* cesium bismuth selenide (Cs2Bi4Se7) (P2_1/m): r2SCAN+rVV10 hydrogenic acceptor binding energy 12.0 meV, a_B* of a hydrogen-like acceptor 17.5 angstrom, hydrogenic donor ionization energy E_D 5.9 meV, a_B* of a hydrogen-like donor 39.3 angstrom, static dielectric constant for point-charge screening 32.3
* AgGaS2 (P3m1): r2SCAN meta-GGA hydrogenic acceptor binding energy 16.1 meV, a_B* of a hydrogen-like acceptor 14.5 angstrom, hydrogenic donor ionization energy E_D 7.5 meV, a_B* of a hydrogen-like donor 32.7 angstrom, static dielectric constant for point-charge screening 30.3
* magnesium indium sulfide (Mg3In2S6) (C2/m): r2SCAN meta-GGA hydrogenic acceptor binding energy 71.3 meV, a_B* of a hydrogen-like acceptor 5.1 angstrom, hydrogenic donor ionization energy E_D 27.5 meV, a_B* of a hydrogen-like donor 12.9 angstrom, static dielectric constant for point-charge screening 19.7
* rubidium protactinium selenide (Rb3PaSe4) (Cmmm): r2SCAN+rVV10 hydrogenic acceptor binding energy 150.1 meV, a_B* of a hydrogen-like acceptor 4.4 angstrom, static dielectric constant for point-charge screening 13.7